Task: estimate the WC result for an Ag substitutional on Sn (AgSn) in niggliite (PtSn) (substituted fraction x = 1/16) (remark: doubtful: it includes the strain energy of another functional's geometry).
Answer: substitution energy 1.36 eV

Task: estimate the DFT (PBEsol) result for a Pb substitutional on Ta (PbTa) in tetragonal ditantalum silicide (I4/mcm) (substituted fraction x = 1/16).
Answer: substitution energy 3.60 eV

Task: estimate the SevenNet-0 (machine-learned potential) result for an Au substitutional on Pt (AuPt) in rhombohedral Nb$_{2}$Mn$_{3}$Pt (R$\bar{3}$m) (substituted fraction x = 1/4).
Answer: substitution energy 1.75 eV

Task: estimate the optB88-vdW result for a P substitutional on N (PN) (next to 6 Nb) in hexagonal TiNb$_{2}$N$_{3}$ (P$\bar{6}$m2) (substituted fraction x = 1/12) (remark: doubtful: it includes the strain energy of another functional's geometry).
Answer: substitution energy 3.34 eV

Q: What does r2SCAN meta-GGA give for a Mg substitutional on Co (MgCo) in orthorhombic CoNiSi (Pnma) (substituted fraction x = 1/8)?
A: The substitution energy is 0.37 eV.

Q: What does DFT-LDA give for a Sb substitutional on Sn (SbSn) (next to 6 Te) in trigonal ZrSnS$_{2}$Te$_{2}$ (P3m1) (substituted fraction x = 1/8) (remark: doubtful: it includes the strain energy of another functional's geometry)?
A: The substitution energy is 0.29 eV.

Q: What does vdW-DF-cx give for an In substitutional on Zn (InZn) in trigonal BaLaAu$_{2}$Zn$_{2}$ (P$\bar{3}$m1) (substituted fraction x = 1/8) (remark: doubtful: it includes the strain energy of another functional's geometry)?
A: The substitution energy is -0.01 eV.

Task: estimate the DFT (PBEsol) result for Al substituting for Cu (site 2 of 2) in CuTa2O6 (Immm) (1 in 4).
Answer: substitution energy -5.08 eV

Task: estimate the HSE06 hybrid DFT result for B substituting for Si in BaAg2SiSTe3 (Cm) (1 in 4).
Answer: substitution energy 1.66 eV

Q: What does MACE-MPA-0 (machine-learned potential) give for a Li substitutional on Ti (LiTi) (12-fold site) in tetragonal Ti$_{5}$Se$_{4}$ (I4/m) (substituted fraction x = 1/15)?
A: The substitution energy is 0.74 eV.

Task: estimate the r²SCAN+rVV10 result for Ti substituting for In (site 8 of 8) in In8As5Sb3 (Pm) (1 in 16) (remark: doubtful: it includes the strain energy of another functional's geometry).
Answer: substitution energy 0.28 eV

Task: estimate the r2SCAN meta-GGA result for Ge substituting for Al in PdNi4AlP (P4/mmm) (1 in 4).
Answer: substitution energy 1.30 eV